Simulation summary

crystal & symmetry & functional & ML-potential energy above hull E$_{hull}$ (own composition excluded from the hull) [meV atom⁻¹] & pressure predicted by a machine-learning interatomic potential for the DFT-relaxed cell [GPa] \\
\hline
calcium cobalt oxide CaCo$_{3}$O$_{4}$ & Pmn2$_{1}$ & the learned potential PET-OMATPES (at r²SCAN+U's structures) & 48 & -2.1 \\